Computed values

Task: estimate the PBEsol ΔSCF on r2SCAN+rVV10 geometries result for a Cl atom (bonded to 2 Hf of the surface) of the adsorbed product of the step SiCl4 → SiCl3* + Cl* on pristine (-111) facet of m-HfO2 (adsorbed at an areal density of 0.76/nm²) (remark: not checked against measurements; the product may have lower forms).
Answer: ΔBE(Cl 2p3/2) vs. Cl bonded to Si in SiCl4(g) -3.23 eV